Computed values

| Formula | Symmetry | Functional | Result |
|---|---|---|---|
| cesium palladium iridium oxide Cs₂PdIrO₄ | Amm2 | r2SCAN shifted to the HSE06 gap | n∞ 1.98; optical permittivity ε_opt 3.91; n at 589 nm 2.18; long-wavelength birefringence 0.614; Δn at 589 nm 0.993; E_onset (direct absorption, α = 1/μm) 2.60 eV |
| potassium titanium fluoride K₃TiF₈ | Cmcm | r2SCAN shifted to the HSE06 gap | n∞ 1.45; optical permittivity ε_opt 2.11; n at 589 nm 1.47; long-wavelength birefringence 0.108; Δn at 589 nm 0.123; νd 44 |
| CuNbS3 | Pnma | r2SCAN shifted to the HSE06 gap | n∞ 3.43; optical permittivity ε_opt 11.8; n at 589 nm 3.49; long-wavelength birefringence 0.624; Δn at 589 nm 0.726; E_onset (direct absorption, α = 1/μm) 1.04 eV |
| C₂H₁₀O₃S | P2₁/c | r2SCAN+rVV10 shifted to the HSE06 gap | n∞ 1.55; optical permittivity ε_opt 2.41; n at 589 nm 1.57; long-wavelength birefringence 0.045; Δn at 589 nm 0.048; νd 59 |
| indium zirconium fluoride InZrF₅ | C2/c | r2SCAN shifted to the HSE06 gap | n∞ 1.66; optical permittivity ε_opt 2.74; n at 589 nm 1.69; long-wavelength birefringence 0.026; Δn at 589 nm 0.031; νd 25 |
| thallium copper vanadium oxide TlCu₅V₃O₁₃ | P1̄ | r2SCAN shifted to the HSE06 gap | n∞ 2.25; optical permittivity ε_opt 5.04; n at 589 nm 2.36; long-wavelength birefringence 0.138; Δn at 589 nm 0.147; νd 13 |
| rubidium thallium uranium bromide RbTl₂UBr₈ | P2/m | r2SCAN+rVV10 shifted to the HSE06 gap | n∞ 2.07; optical permittivity ε_opt 4.27; n at 589 nm 2.08; long-wavelength birefringence 0.139; Δn at 589 nm 0.180; E_onset (direct absorption, α = 1/μm) 1.63 eV |
| Ba1 O12 Sc2 Se4 | P1̄ | r2SCAN shifted to the HSE06 gap | n∞ 1.82; optical permittivity ε_opt 3.33; n at 589 nm 1.86; long-wavelength birefringence 0.119; Δn at 589 nm 0.129; νd 38 |